DFT results

[PBE0@PBE] Hf1 Pt1 S4 [P2/m], two-dimensional (2D) nanosheet, 2-layer: theoretical band gap = 2.3 eV
[GGA-PBE] ordered In0.5Al0.5N(010) [Pmc21], 11.6 Å thick layer: theoretical band gap = 0.9 eV; vs measured: In0.5Al0.5N (alloy, wurtzite, P63mc): optical gap = 2.56 eV (film, sputtered on sapphire, degenerate n-type 10^20-10^21 cm-3, Burstein-Moss shifted)
[HSE] InAlGa2O6 [R3]: theoretical band gap = 4.1 eV
[r²SCAN0] Ge1 Na2 S4 Sr1 [I-42m]: theoretical band gap = 4.7 eV; vs measured: Ge1 Na2 S4 Sr1 (trigonal): band gap = 3.8 eV